Simulation summary

- GdCuW₂O₈ (space group P1̄, No. 2): r²SCAN+U calculated band gap 2.19 eV
- Pt₅InP (space group P4/mmm, No. 123): r²SCAN, from the optical spectrum plasma energy of the free electrons 3.48 eV
- VW2B4 (space group Immm): DFT-r2SCAN shear modulus 220 GPa, Young's modulus 538 GPa
- Ta₅W₄ (space group I4/mmm, No. 139), (110) face: DFT-r2SCAN work function 4.85 eV